Calculated properties

At the HSE06 hybrid DFT level, the (110) surface of Sr2OTe (space group Cmcm) (4.1 Å film) shows a calculated electronic band gap of 2.58 eV.

According to SOGGA, monoclinic Sn₃PbSeS₃ (space group No. 8) (remark: doubtful: it includes the strain energy of another functional's geometry) has a ΔH_f of -0.48 eV atom⁻¹.

According to HSE06 hybrid DFT, trigonal V₅Ba₅O₁₄ (space group No. 164) has a highest spin moment of any atom of 2.200 μB.

At the HSE12s level, alpha-Cr shows a calculated electronic band gap of 0.00 eV. When it is measured, the band gap is 0 eV (bcc, a metal, no gap).

According to BEEF-vdW, tetragonal Ni₂TiSc (space group No. 123) has a density of states within about 0.2 eV of the Fermi energy of 1.017 states/eV per atom and an average electron speed at the Fermi level of 3.141 10⁵ m/s.

At the HSE06 hybrid DFT level, Hf5Fe4Ga (space group P4/mmm) shows a magnetic moment per atom of 0.14 Bohr magnetons per atom.

At the TM level, orthorhombic CuPt₂ (space group No. 63) shows a density of states within about 0.2 eV of the Fermi energy of 0.933 states/eV per atom.

According to r2SCAN meta-GGA, a neutral iridium vacancy defect in rhombohedral IrBa (space group No. 166) (28-atom cell, Ba-rich) (remark: doubtful) has an E_form of 0.76 eV.